rhombohedral SnZnSe2 (R-3m, No. 166) by DFT-PBE => density of states N(E) averaged over approximately E_F ± 0.2 eV 0.148 states/eV per atom
orthorhombic Fe2NiCu2 (Immm, No. 71) by DFT-PBEsol => density of states N(E) averaged over approximately E_F ± 0.2 eV 0.740 states/eV per atom, spin polarisation near the Fermi level -47.29 %, largest single-site spin moment (m_max) 2.485 μB
monoclinic NaFeAs2O7 (C2, No. 5) by DFT-r2SCAN => largest single-site spin moment (m_max) 4.180 μB
trigonal HfZrAlN3 (P3m1, No. 156) by DFT-r2SCAN => mass per unit volume 8.722 g/cc, mean distance to the closest neighbouring atom 2.146 Å, a 3.100 Å, unit-cell parameter c 7.750 Å, average nearest-neighbor distance at the 6-coordinate Al site 2.109 Å
tetragonal CaLaAlO4 (I4mm, No. 107) by HSE06@PBE => calculated energy gap 4.99 eV
orthorhombic HfTi2V2N5 (Immm, No. 71) by DFT-PBE => density of states N(E) averaged over approximately E_F ± 0.2 eV 0.636 states/eV per atom
Sn4SSeTe2 (P2/m) by MACE-MPA-0 (machine-learned potential) => bulk modulus B 43 GPa
cubic Al3BN4 (P-43m, No. 215), (001) biaxial strain, ε = +3.6% by GW (G0W0@PBEsol) => calculated energy gap 4.19 eV